Simulation summary

Within HSE06+D3, orthorhombic CClF<sub>3</sub> (chlorotrifluoromethane) in Cmc2<sub>1</sub> is found to have a calculated smallest direct gap of 8.693 eV.
Within M06-SX, trigonal Mg<sub>3</sub>Cd<sub>3</sub>SSe<sub>5</sub> in P3m1 is found to have a calculated smallest direct gap of 2.313 eV and a directionally averaged hole effective mass (harmonic mean) of 0.471 m0.